First-principles data

1. InGaZnO$_4$ [P2/m], $\mathrm{H_{i}}$-$\mathrm{O_{i}}$ complex, Ga and Zn ordered in rows, charge -1, C1 but nearly Cs symmetry, local vibrational mode: the 3rd highest of 4 found about its light atoms: DFT (r2SCAN) (remark: the defect has a further local mode, which wasn't calculated) mode localization by kinetic energy fraction on the more strongly participating of 2 O neighbors 2.36 Å from the defect's O 0.62, mode kinetic energy fraction on the defect O 0.18, kinetic energy distribution (KED) fraction of the mode for O at 2.36 Å from the defect O (lower-share atom of 2) 0.10